Computed values

Hf$_2$N$_2$S (P6$_3$/mmc) / r2SCAN / distance to the next valence band: 0.76 eV
barium zirconium borate (R$\bar{3}$c) / r2SCAN / nearest neighbours (B–O): 1.37 Å / nearest neighbours (Zr–O): 2.09 Å / nearest neighbours (Ba–O): 2.79 Å
La5YAs6 (C2/m) / r²SCAN+rVV10 / bulk modulus: 73 GPa
C$_5$H$_{11}$NO$_2$ (P2$_1$/c) / r²SCAN+rVV10 / mean Bader charge (C): 0.51 e / mean Bader charge (H): 0.11 e / mean Bader charge (O): -1.22 e / mean Bader charge (N): -1.31 e
Co$_3$PdSe$_8$ (C2/m) / r²SCAN+rVV10 / energy of formation: -0.31 eV per atom
TlCu$_2$TeSe (I4mm) / r2SCAN / nearest neighbours (Cu–Se): 2.46 Å / nearest neighbours (Cu–Te): 2.61 Å / nearest neighbours (Tl–Se): 3.32 Å
YMo$_2$Al$_4$ (I4/mmm) / r2SCAN / volume: 17.2 Å³ per atom
Ca$_2$LaMoO$_6$ (P2$_1$/c) / r²SCAN+U / site moments (Mo): 0.53 μB